Compound	Case	Theory	Remark	d_TS(H–Cl), reacting atoms [Å]	d_TS(Hf–O), reacting atoms [Å]	d_TS(O–H), reacting atoms [Å]	d_TS(Hf–Cl), reacting atoms [Å]
amorphous SiO2 with 4.1 OH per nm²	reaction O-H* + HfCp2Cl2 → O-Hf(C5H5)2Cl* + HCl (HfCp2Cl2 = dichlorobis(cyclopentadienyl)hafnium) at a full inhibitor layer of acetic acid (bound by AcOH + OH* → C2H3O2* + H2O; 3.4 per nm²), less one molecule per cell,, 1.45 nm² cell	r²SCAN+rVV10	an unconfirmed saddle; one patch of a glass that a learned potential made; the slab has a lower form	1.46	2.12	1.35	3.72
hydroxylated monoclinic ZrO2(-111), with 4.5 bridging OH per nm²	reaction O-H* + HfCl4 → O-HfCl3* + HCl at a full inhibitor layer of acetylacetone (enol) (bound by Hacac + OH* → C5H7O2* + H2O; 3.0 per nm²), less one molecule per cell,, 1.33 nm² cell	r²SCAN+rVV10	the reference layer relaxed to a lower form	1.86	2.16	1.01	3.18